{"compound": "cubic TiBaO3", "space_group": "Pm-3m", "system": "biaxial ε∥ = +2%, (001) plane", "method": "WC", "energy relative to the unstrained cell [meV/atom]": 10.60, "mean in-plane stress, positive in tension [GPa]": 6.439}